Simulation summary

1. TaW₂Mo in Imm2, No. 44: optPBE-vdW density of states within about 0.2 eV of the Fermi energy 0.396 states/eV per atom, avg. Fermi velocity v_F 7.654 10⁵ m/s
2. Ru₃Zn in P-6m2, No. 187, (10-10)-plane biaxial strain: +2%, cell clamped out of plane: r²SCAN+SOC density of states within about 0.2 eV of the Fermi energy 0.578 states/eV per atom, avg. Fermi velocity v_F 5.015 10⁵ m/s
3. SrMgInZn in R3m, No. 160: hybrid DFT (HSE06) density of states within about 0.2 eV of the Fermi energy 0.454 states/eV per atom, avg. Fermi velocity v_F 6.181 10⁵ m/s
4. Y₂Al₂Se in R-3m, No. 166: TM density of states within about 0.2 eV of the Fermi energy 0.331 states/eV per atom
5. SrCuPtGe₂ in I-4m2, No. 119: DFT (r2SCAN) density of states within about 0.2 eV of the Fermi energy 0.454 states/eV per atom, unscreened plasma energy averaged over polarisation directions 5.460 eV, Drude plasma frequency for light polarized in the basal plane 5.330 eV, ω_p ∥ c 5.711 eV, product of resistivity and electron mean free path, averaged over directions 12.15 10⁻¹⁶ Ω m², in-plane ρλ product 11.71 10⁻¹⁶ Ω m²
6. Mo₃NbN₄ in I4/mmm, No. 139: rVV10 density of states within about 0.2 eV of the Fermi energy 0.721 states/eV per atom
7. Ta5NbRh2 in P-4m2: r²SCAN+SOC density of states within about 0.2 eV of the Fermi energy 0.479 states/eV per atom
8. PtPdCuSn in I-4m2, No. 119: LDA (VWN) density of states within about 0.2 eV of the Fermi energy 0.356 states/eV per atom, avg. Fermi velocity v_F 7.536 10⁵ m/s
9. ZrVNiSi₃ in Amm2, No. 38: DFT (r2SCAN) density of states within about 0.2 eV of the Fermi energy 0.676 states/eV per atom
10. Ca₂AuAg in Fm-3m, No. 225: DFT-PBEsol density of states within about 0.2 eV of the Fermi energy 0.690 states/eV per atom, avg. Fermi velocity v_F 6.413 10⁵ m/s, unscreened plasma energy averaged over polarisation directions 6.282 eV, product of resistivity and electron mean free path, averaged over directions 9.337 10⁻¹⁶ Ω m²
11. Pd₇Zn in I4/mmm, No. 139: DFT-PBEsol density of states within about 0.2 eV of the Fermi energy 1.302 states/eV per atom, polycrystalline shear modulus in the Voigt-Reuss-Hill approximation 56.18 GPa, Hill-averaged Young's modulus 153.8 GPa, elastic tensor component C11 236.4 GPa, elastic tensor component C12 179.1 GPa, elastic tensor component C13 173.0 GPa
12. ZrPtSe₃Te in P3m1, No. 156: DFT (LDA) density of states within about 0.2 eV of the Fermi energy 0.203 states/eV per atom
13. Au₂SnSb in R-3m, No. 166, (11-20) in-plane biaxial strain of +1.5%: DFT (r2SCAN) density of states within about 0.2 eV of the Fermi energy 0.450 states/eV per atom, avg. Fermi velocity v_F 10.24 10⁵ m/s, strain energy per atom 2.645 meV per atom, mean in-plane stress σ_∥ (positive = tensile) 1.207 GPa
14. TaAu in P4/mmm, No. 123: DFT (LDA) density of states within about 0.2 eV of the Fermi energy 0.718 states/eV per atom, avg. Fermi velocity v_F 5.988 10⁵ m/s, unscreened plasma energy averaged over polarisation directions 6.809 eV, Drude plasma frequency for light polarized in the basal plane 7.516 eV, ω_p ∥ c 5.109 eV, product of resistivity and electron mean free path, averaged over directions 7.486 10⁻¹⁶ Ω m²
15. BaPt₂As in I-42d, No. 122, -3% [110] uniaxial strain: DFT-PBEsol (remark: doubtful) density of states within about 0.2 eV of the Fermi energy 0.322 states/eV per atom
16. Ti₃S in R-3c, No. 167: PBEsol+U density of states within about 0.2 eV of the Fermi energy 0.932 states/eV per atom
17. RuPtAl₂ in P4/mmm, No. 123: vdW-DF-cx density of states within about 0.2 eV of the Fermi energy 0.174 states/eV per atom, avg. Fermi velocity v_F 7.430 10⁵ m/s
18. niobium gallium carbide in R-3m, No. 166: AM05 density of states within about 0.2 eV of the Fermi energy 0.448 states/eV per atom, avg. Fermi velocity v_F 4.803 10⁵ m/s
19. InNiSb in F-43m, No. 216: vdW-DF3-opt2 density of states within about 0.2 eV of the Fermi energy 0.386 states/eV per atom, avg. Fermi velocity v_F 7.397 10⁵ m/s, polycrystalline shear modulus in the Voigt-Reuss-Hill approximation 33.26 GPa, Hill-averaged Young's modulus 88.48 GPa, elastic tensor component C11 143.4 GPa, elastic tensor component C12 58.51 GPa
20. Co₂Sn₃Pb in Fmm2, No. 42, P = 8 GPa: hybrid DFT (HSE06) density of states within about 0.2 eV of the Fermi energy 0.309 states/eV per atom
21. TiMoN₂ in I4₁/amd, No. 141, same cell size and shape as TiNbN₂: hybrid DFT (HSE06) density of states within about 0.2 eV of the Fermi energy 0.497 states/eV per atom
22. Cs₂NaCdF₆ in Fm-3m, No. 225, (001) in-plane biaxial strain of +1.2%: MS1 density of states within about 0.2 eV of the Fermi energy 0.879 states/eV per atom, strain energy per atom 0.604 meV per atom, mean in-plane stress σ_∥ (positive = tensile) 0.680 GPa
23. BaZnGa in C2/m, No. 12: HISS (remark: doubtful: it relaxed to a cell whose proportions differ from the given one's by over 8%) density of states within about 0.2 eV of the Fermi energy 0.528 states/eV per atom
24. Hg₂Al in P2₁/m, No. 11: DFT (LDA) density of states within about 0.2 eV of the Fermi energy 0.342 states/eV per atom